2-atom W cluster on Si(100)-(2×1):F with one F on each dimer atom, lowest-energy configuration found, surface reaction allowed by PBEsol (remark: the same calculation in r2SCAN+rVV10 missed its lab check; an atom lies within the surface; it reacts with the surface, and a lower structure may well be missing) => cluster binding energy per atom vs. separated adatoms on the surface (positive = bound) 1.19 eV, E_form per atom (vs. bulk metal) 2.73 eV, E_b = (E_slab + n E_atom − E_cluster/slab)/n 6.42 eV
2-atom W cluster on W(110), with half a layer of O in threefold hollows (2×1), lowest-energy configuration found, surface reaction allowed by PBEsol (remark: the same calculation in r2SCAN+rVV10 missed its lab check; it reacts with the surface, and a lower structure may well be missing) => cluster binding energy per atom vs. separated adatoms on the surface (positive = bound) 0.86 eV, E_form per atom (vs. bulk metal) 1.61 eV, E_b = (E_slab + n E_atom − E_cluster/slab)/n 7.53 eV
copper cluster (n = 6) on a bare theta-phase TaN(0001) substrate with an tantalum-terminated surface, putative global minimum, unreacted with the surface by PBEsol (remark: the same calculation in r2SCAN+rVV10 missed its lab check; a larger cell may hold a lower, longer shape) => cluster binding energy per atom vs. separated adatoms on the surface (positive = bound) 0.24 eV, energy to remove one atom from the cluster as an isolated adatom 0.32 eV, E_form per atom (vs. bulk metal) -0.25 eV, E_b = (E_slab + n E_atom − E_cluster/slab)/n 4.33 eV, E_frag (4 + 2 atoms, fragments adsorbed) 0.52 eV, E_frag (3 + 3 atoms, fragments adsorbed) 0.49 eV
supported Rh_4 cluster on bare α-Al2O3(0001), putative global minimum, unreacted with the surface by PBEsol (remark: the same calculation in r2SCAN+rVV10 missed its lab check; the flat form isn't level) => cluster binding energy per atom vs. separated adatoms on the surface (positive = bound) 1.74 eV, energy to remove one atom from the cluster as an isolated adatom 3.21 eV, E_form per atom (vs. bulk metal) 2.47 eV, E_b = (E_slab + n E_atom − E_cluster/slab)/n 4.21 eV, E_frag (2 + 2 atoms, fragments adsorbed) 3.74 eV
a 3-atom W cluster on Cu(111), lowest form found, unreacted with the surface by r2SCAN+rVV10 (remark: this method missed its lab check) => cluster binding energy per atom vs. separated adatoms on the surface (positive = bound) 2.24 eV, energy to remove one atom from the cluster as an isolated adatom 3.77 eV, E_form per atom (vs. bulk metal) 2.97 eV, E_b = (E_slab + n E_atom − E_cluster/slab)/n 5.38 eV
a 2-atom Co cluster on 4H-SiC(0001), with one H on each top Si atom, lowest form found, including any reaction with the surface by PBEsol (remark: the same calculation in r2SCAN+rVV10 missed its lab check; it reacts with the surface, and a lower structure may well be missing) => cluster binding energy per atom vs. separated adatoms on the surface (positive = bound) 0.34 eV, E_form per atom (vs. bulk metal) 1.82 eV, E_b = (E_slab + n E_atom − E_cluster/slab)/n 4.00 eV
5-atom Sb cluster on clean W2N(001) in the tetragonal β-Mo2N structure type, putative global minimum, unreacted with the surface by r2SCAN+rVV10 (remark: this method missed its lab check; the slab's magnetism may be an artefact; the surface is metastable, as it has a lower form) => cluster binding energy per atom vs. separated adatoms on the surface (positive = bound) -0.62 eV, energy to remove one atom from the cluster as an isolated adatom -0.42 eV, E_b = (E_slab + n E_atom − E_cluster/slab)/n 4.49 eV, E_frag (3 + 2 atoms, fragments adsorbed) 1.66 eV
Mo_6/TaC(100) (clean surface), putative global minimum, unreacted with the surface by RPBE (remark: the same calculation in r2SCAN+rVV10 missed its lab check; a larger cell may hold a lower, longer shape) => cluster binding energy per atom vs. separated adatoms on the surface (positive = bound) 1.63 eV, energy to remove one atom from the cluster as an isolated adatom 1.92 eV, E_form per atom (vs. bulk metal) 1.22 eV, E_b = (E_slab + n E_atom − E_cluster/slab)/n 4.43 eV, E_frag (4 + 2 atoms, fragments adsorbed) 1.40 eV, E_frag (3 + 3 atoms, fragments adsorbed) 2.66 eV
a 2-atom Ru cluster on TiN(111), with a full layer of O in the places of the next N, and H on one O in three, lowest form found, unreacted with the surface by RPBE (remark: the same calculation in r2SCAN+rVV10 missed its lab check; rests on an intact structure that is metastable against reacting with the surface; an idealized termination) => cluster binding energy per atom vs. separated adatoms on the surface (positive = bound) 1.02 eV, energy to remove one atom from the cluster as an isolated adatom 2.05 eV, E_form per atom (vs. bulk metal) 3.93 eV, E_b = (E_slab + n E_atom − E_cluster/slab)/n 2.05 eV
6-atom Pd cluster on the Ru(0001) surface, putative global minimum, unreacted with the surface by RPBE (remark: the same calculation in r2SCAN+rVV10 missed its lab check; a larger cell may hold a lower, longer shape) => cluster binding energy per atom vs. separated adatoms on the surface (positive = bound) 0.22 eV, energy to remove one atom from the cluster as an isolated adatom 0.38 eV, E_b = (E_slab + n E_atom − E_cluster/slab)/n 3.29 eV, E_frag (4 + 2 atoms, fragments adsorbed) 0.57 eV, E_frag (3 + 3 atoms, fragments adsorbed) 0.54 eV
2-atom Ag cluster on the Ta(110) surface, putative global minimum, unreacted with the surface by r2SCAN+rVV10 (remark: this method missed its lab check) => cluster binding energy per atom vs. separated adatoms on the surface (positive = bound) 0.00 eV, energy to remove one atom from the cluster as an isolated adatom 0.01 eV, E_form per atom (vs. bulk metal) -0.29 eV, E_b = (E_slab + n E_atom − E_cluster/slab)/n 3.46 eV
a 3-atom Ru cluster on monolayer 1T-HfS2, lowest form found, unreacted with the surface by r2SCAN+rVV10 (remark: this method missed its lab check; a much lower form may have been missed; rests on an intact structure that is metastable against reacting with the surface) => cluster binding energy per atom vs. separated adatoms on the surface (positive = bound) 0.14 eV, energy to remove one atom from the cluster as an isolated adatom 1.30 eV, E_form per atom (vs. bulk metal) 2.00 eV, E_b = (E_slab + n E_atom − E_cluster/slab)/n 4.67 eV